DFT results

C2H5 adsorbed on silanol-terminated α-cristobalite SiO2(101), 4.9 single (non-geminal) silanols per nm², coverage 0.61 per nm², intact by r2SCAN+rVV10 -> deformation energy of the surface 0.06 eV, deformation energy of the adsorbate 0.01 eV, interaction energy of the deformed adsorbate and surface -0.45 eV, nonlocal dispersion term of the adsorption energy -0.15 eV
atomic O adsorbed on amorphous HfO2 with 6.7 F per nm², coverage 0.84 per nm² by r2SCAN+rVV10 (remark: one small patch, and a learned potential made the glass; the surface is metastable, as it has a lower form; a bond of the surface opens) -> deformation energy of the surface 1.64 eV, interaction energy of the deformed adsorbate and surface -4.11 eV, nonlocal dispersion term of the adsorption energy -0.10 eV, zero-point energy change on adsorption 0.09 eV, highest harmonic wavenumber of the adsorbate 927 cm-1
Sn(iPr)(NMe2)3 adsorbed on hydroxylated α-Al2O3(0001), with 15.3 bridging OH per nm², coverage 0.73 per nm², intact by r2SCAN+rVV10 -> deformation energy of the surface 0.09 eV, deformation energy of the adsorbate 0.32 eV, interaction energy of the deformed adsorbate and surface -1.52 eV, nonlocal dispersion term of the adsorption energy -0.69 eV
RuCp2 adsorbed on bare Mo(110), coverage 0.89 per nm², intact by r2SCAN+rVV10 (remark: partly dissociated, with a bond stretched by over 18%) -> deformation energy of the surface 0.44 eV, deformation energy of the adsorbate 8.62 eV, interaction energy of the deformed adsorbate and surface -12.93 eV, nonlocal dispersion term of the adsorption energy -1.12 eV
HCOOH on the fully Si–H terminated Si(110) surface, coverage 0.80 per nm², intact by r2SCAN+rVV10 (remark: at best metastable, as a reacted form is lower in r2SCAN+rVV10) -> deformation energy of the surface 0.01 eV, deformation energy of the adsorbate 0.00 eV, interaction energy of the deformed adsorbate and surface -0.23 eV, nonlocal dispersion term of the adsorption energy -0.11 eV, zero-point energy change on adsorption 0.02 eV, highest harmonic wavenumber of the adsorbate 3592 cm-1
Si2H6 adsorbed on bare TiN(100), coverage 0.86 per nm², intact by r2SCAN+rVV10 -> deformation energy of the surface 0.44 eV, deformation energy of the adsorbate 2.88 eV, interaction energy of the deformed adsorbate and surface -4.43 eV, nonlocal dispersion term of the adsorption energy -0.40 eV
pyridine adsorbed on Si0.5Ge0.5(100), with OH on each dimer's Si and H on its Ge, on alternate sides of the row, coverage 0.82 per nm², intact by r2SCAN+rVV10 (remark: one random arrangement of the alloy) -> deformation energy of the surface 0.14 eV, deformation energy of the adsorbate 0.01 eV, interaction energy of the deformed adsorbate and surface -0.94 eV, nonlocal dispersion term of the adsorption energy -0.25 eV
SiH3(NMe2) adsorbed on bare Ge(100), with buckled dimers (p(2×2)), coverage 0.78 per nm², intact by r2SCAN+rVV10 -> deformation energy of the surface 0.21 eV, deformation energy of the adsorbate 0.26 eV, interaction energy of the deformed adsorbate and surface -1.91 eV, nonlocal dispersion term of the adsorption energy -0.40 eV